Computed values

β-Si3N4, interstitial Pt atom, charge +1, spin 1/2, about Ci symmetry, nucleus: N with 3 Si at 1.74 to 1.75 Å, 2.67 Å from the atom with the most spin, mean of 2 alike by DD-PBE0 on HSE06 geometries => a_iso(¹⁴N) -1.54 MHz, ¹⁴N anisotropic hyperfine constant b (A∥ = a + 2b) -0.17 MHz, ¹⁴N nuclear quadrupole coupling constant -2.12 MHz, spin density integrated over the atom's Voronoi cell -0.009 electrons
wurtzite GaN (space group P63mc), interstitial H, charge 0, spin 1/2, about C3v symmetry, nucleus: N with 4 Ga at 1.94 to 1.95 Å, 5.18 Å from the atom with the most spin, mean of 3 alike by hybrid DFT (HSE06) (remark: this charge is never the stable one) => a_iso(¹⁴N) 2.07 MHz, ¹⁴N anisotropic hyperfine constant b (A∥ = a + 2b) 0.34 MHz, ¹⁴N nuclear quadrupole coupling constant 0.06 MHz, spin density integrated over the atom's Voronoi cell 0.006 electrons, net s-electron spin within the atom's projector augmented-wave sphere 0.001 electrons, local p-channel spin population (PAW-sphere projection) 0.004 electrons